Calculated properties

Q: What does PBEsol+D3 give for Bi4Sb4Se7Te5 (space group P2/m, monoclinic) (remark: doubtful: it includes the strain energy of another functional's geometry)?
A: The enthalpy of mixing ΔH_mix from the C2/m end members BiSbTe3 and BiSbSe3 is -3.901 meV/atom.